| Compound | Symmetry | Functional | Remark | Energy of mixing from Li2O and Rb2O in the Fm-3m structure [meV/atom] |
|---|---|---|---|---|
| Li3 O4 Rb5 | P-43m | DFT-LDA | doubtful: it includes the strain energy of another functional's geometry | 398.0 |